{"formula": "an O vacancy near the interface of orthorhombic Hf0.5Zr0.5O2(100) on amorphous Al2O3", "case": "4.2 Å into the amorphous Al2O3 from interface 1, at a site bonded to 3 Al", "xc": "DFT-r2SCAN", "remark": "one site in one model; shallow levels aren't counted; a lower structure may be missing", "stable charge q for E_F at the VBM of orthorhombic Hf0.5Zr0.5O2 [e]": 2, "stable charge q for E_F at the CBM of orthorhombic Hf0.5Zr0.5O2 [e]": 0.00}
{"formula": "an O vacancy near the interface of orthorhombic Hf0.5Zr0.5O2(100) on amorphous SiO2", "case": "0.6 Å into the amorphous SiO2 from interface 1", "xc": "DFT-HSE06", "remark": "one site in one model; shallow levels aren't counted; includes a wider rearrangement of the stack", "stable charge q for E_F at the VBM of orthorhombic Hf0.5Zr0.5O2 [e]": 2}